DFT results

potassium sodalite (K₄Al₃Si₃O₁₂Cl) was studied in DFT (r2SCAN), where its theoretical density equals 2.28 g cm⁻³, its energy relative to competing phases equals 3 meV atom⁻¹ and its cohesive energy (E_coh) equals 5.72 eV per atom.

Bi₂MnTe₄ in R3̄m was studied in r²SCAN+rVV10, where its theoretical density equals 7.30 g cm⁻³, its energy relative to competing phases equals 4 meV atom⁻¹ and its cohesive energy (E_coh) equals 2.99 eV per atom.

MgFe(CN)₄ in Cmmm (spin polarisation off) was studied in DFT (r2SCAN), where its theoretical density equals 2.35 g cm⁻³ and its cohesive energy (E_coh) equals 5.53 eV per atom.

Within r²SCAN+rVV10, PdSeS in P212121 is found to have a theoretical density of 5.86 g cm⁻³, an energy relative to competing phases of 14 meV atom⁻¹ and a cohesive energy (E_coh) of 3.73 eV per atom.

Within DFT (r2SCAN), Ce₂TiO₆ in Ccce is found to have a theoretical density of 6.24 g cm⁻³ and a cohesive energy (E_coh) of 6.84 eV per atom.

LuTe₃ in Cmcm was studied in rev-vdW-DF2, where its theoretical density equals 7.94 g cm⁻³, its energy relative to competing phases equals 9 meV atom⁻¹ and its total density of states (TDOS) at EF equals 0.26 per eV per atom.

Cs₂GdAlTe₄ in I4̄2m was studied in r²SCAN+rVV10, where its theoretical density equals 5.10 g cm⁻³, its energy relative to competing phases equals 109 meV atom⁻¹ and its cohesive energy (E_coh) equals 3.67 eV per atom.

RbGaH₂ in Cmcm was studied in DFT (r2SCAN), where its theoretical density equals 3.26 g cm⁻³.

Within DFT (r2SCAN), Ca₂CrOsO₆ in P2₁/m is found to have a theoretical density of 6.24 g cm⁻³, an energy relative to competing phases of 26 meV atom⁻¹ and a cohesive energy (E_coh) of 5.69 eV per atom.

antiperovskite Ba₃SnO was studied in DFT (PBE), where its theoretical density equals 5.49 g cm⁻³, its energy relative to competing phases equals -46 meV atom⁻¹, its cohesive energy (E_coh) equals 3.82 eV per atom and its total density of states (TDOS) at EF equals 0.04 per eV per atom.

NaSbSe2 in P21/c was studied in DFT (r2SCAN), where its theoretical density equals 4.45 g cm⁻³, its energy relative to competing phases equals 14 meV atom⁻¹ and its cohesive energy (E_coh) equals 2.91 eV per atom. When NaSbSe2 (β, NaCl type, high-temperature modification, Fm-3m) is measured, the density is 4.68 g/cm³ (directly measured, not X-ray density).

Gd3Pd2Au7 in P4/mmm was studied in DFT (r2SCAN), where its theoretical density equals 14.39 g cm⁻³, its cohesive energy (E_coh) equals 4.28 eV per atom and its total density of states (TDOS) at EF equals 0.451 per eV per atom.

Within r²SCAN+D3, GaAlSb₂Se₆ in Pmn2₁ is found to have a theoretical density of 5.21 g cm⁻³.

Within r²SCAN+U, K₃CrO(CO₃)₂ in Cmmm is found to have a theoretical density of 2.81 g cm⁻³.

Within DFT (r2SCAN), RbCuMnF₆ in P1̄ is found to have a theoretical density of 3.86 g cm⁻³, an energy relative to competing phases of 12 meV atom⁻¹ and a cohesive energy (E_coh) of 4.06 eV per atom.

Within DFT (r2SCAN), LiHfCuP2 in P3m1 is found to have a theoretical density of 6.63 g cm⁻³, an energy relative to competing phases of -3 meV atom⁻¹, a cohesive energy (E_coh) of 4.61 eV per atom and a total density of states (TDOS) at EF of 0.08 per eV per atom.

BeP₃ in I4̄2d was studied in DFT (r2SCAN), where its theoretical density equals 2.63 g cm⁻³, its energy relative to competing phases equals 262 meV atom⁻¹, its cohesive energy (E_coh) equals 3.53 eV per atom and its total density of states (TDOS) at EF equals 0.55 per eV per atom.

Within r²SCAN+D4, hexagonal HgO in P3121 is found to have a theoretical density of 10.97 g cm⁻³ and an energy relative to competing phases of -405 meV atom⁻¹. In experiments on it, the density is 11.14 g/cm³ (trigonal).

Within DFT (r2SCAN), CuMn₂(HAsO₄)₂(OH)₂ in P2₁/c is found to have a theoretical density of 3.91 g cm⁻³, an energy relative to competing phases of 52 meV atom⁻¹ and a cohesive energy (E_coh) of 4.18 eV per atom.

Cs2CuVS4 in Fddd was studied in DFT (PBE), where its theoretical density equals 3.45 g cm⁻³ and its cohesive energy (E_coh) equals 3.89 eV per atom.

Ca2CrRuO6 in R-3 was studied in DFT (r2SCAN), where its theoretical density equals 4.96 g cm⁻³, its energy relative to competing phases equals 18 meV atom⁻¹ and its cohesive energy (E_coh) equals 5.52 eV per atom.

Within r²SCAN+rVV10, CsMn₄P₃ in P4/mmm is found to have a theoretical density of 4.40 g cm⁻³ and a cohesive energy (E_coh) of 3.81 eV per atom.

Within r²SCAN+rVV10, Ca2Mn3O8 in R-3m is found to have a theoretical density of 4.16 g cm⁻³, an energy relative to competing phases of 41 meV atom⁻¹ and a cohesive energy (E_coh) of 5.43 eV per atom.

delafossite CuFeO₂ in R3̄m was studied in DFT (r2SCAN), where its theoretical density equals 5.55 g cm⁻³, its energy relative to competing phases equals 30 meV atom⁻¹ and its cohesive energy (E_coh) equals 4.78 eV per atom. When it is measured, the density is 5.41 g/cm³ (delafossite).

Ca3WO6 in R3 was studied in DFT (r2SCAN), where its theoretical density equals 4.99 g cm⁻³, its energy relative to competing phases equals 30 meV atom⁻¹ and its cohesive energy (E_coh) equals 6.16 eV per atom.

Rb₂Ni₂MnSe₄ in Fmmm was studied in r²SCAN+rVV10, where its theoretical density equals 4.84 g cm⁻³, its energy relative to competing phases equals 120 meV atom⁻¹ and its cohesive energy (E_coh) equals 3.64 eV per atom.

Within DFT (r2SCAN), NaAlC in P4/nmm is found to have a theoretical density of 2.60 g cm⁻³, an energy relative to competing phases of 186 meV atom⁻¹ and a cohesive energy (E_coh) of 4.04 eV per atom.

Within DFT (r2SCAN), NbAl₄ in Cmcm is found to have a theoretical density of 4.21 g cm⁻³, an energy relative to competing phases of 105 meV atom⁻¹, a cohesive energy (E_coh) of 4.44 eV per atom and a total density of states (TDOS) at EF of 0.47 per eV per atom.

Cs₃CuCoO₄ in Immm was studied in DFT (r2SCAN), where its theoretical density equals 4.27 g cm⁻³, its energy relative to competing phases equals 42 meV atom⁻¹ and its cohesive energy (E_coh) equals 3.74 eV per atom.

RbGeTaS₅ in P1̄ was studied in r²SCAN+rVV10, where its theoretical density equals 4.19 g cm⁻³, its energy relative to competing phases equals -19 meV atom⁻¹ and its cohesive energy (E_coh) equals 4.58 eV per atom. Experimentally, RbGeTaS5 (triclinic) has a density of 4.149 g/cm³ (calculated from X-ray cell).

Mn₅FeGa₂ in P4̄m2 was studied in DFT (r2SCAN), where its theoretical density equals 7.45 g cm⁻³, its cohesive energy (E_coh) equals 3.46 eV per atom and its total density of states (TDOS) at EF equals 0.45 per eV per atom.

Th₃Fe₄Si₄ in I4/mmm (spin polarisation off) was studied in DFT (r2SCAN), where its theoretical density equals 8.96 g cm⁻³, its cohesive energy (E_coh) equals 5.51 eV per atom and its total density of states (TDOS) at EF equals 0.425 per eV per atom.